First-principles data

crystal  system  theory  remark  result
p(2×2)-O/Ir(111) (0.25 ML, fcc hollow)  Cl atom (bonded to Zr; one of 2 alike) of intact adsorbed ZrCl4, at a coverage of 0.98/nm²  r2SCAN ΔSCF on r2SCAN+rVV10 geometries  its lab check passed, but had no case like this  Cl 2p3/2 core-electron binding energy (CEBE) from E_F on a scale anchored to one measured line 197.86 eV
c-diindium trioxide  substitutional Fe impurity at the In site, net charge 0, electron spin 5/2, host In site with 6 bonds to O averaging 2.19 Å, symmetry close to C2  DFT-HSE06  -  total net spin on iron atoms 4.32 electrons; total net spin on indium atoms 0.02 electrons; total net spin on oxygen atoms 0.66 electrons
cleavage of the In–N bond by aqueous OH⁻ in the InCl2(H2O)-NH2 cluster model of InN  with 3 extra water molecules treated explicitly, 1 mol L⁻¹ etchant, via hydrolysis  ωB97M-V/SMD//B3LYP-D4  this method missed its lab check; includes the metal's uptake of water; the metal may hold too few waters  complexation free energy at 25 °C (reactant complex minus separated reactants) -43.4 kJ mol⁻¹; ΔG(separated reactants → TS) at 25 °C for In–N rupture -2.1 kJ mol⁻¹; free energy of the product complex with respect to the isolated reactants at 25 °C -6.6 kJ mol⁻¹
Sb + CF3 dissociation channel of the isolated Sb(CF3) molecule  -  B2GP-PLYP-D3(BJ)//ωB97X-D3(BJ)  not checked against measurements  bond cleavage energy at 0 K 1.98 eV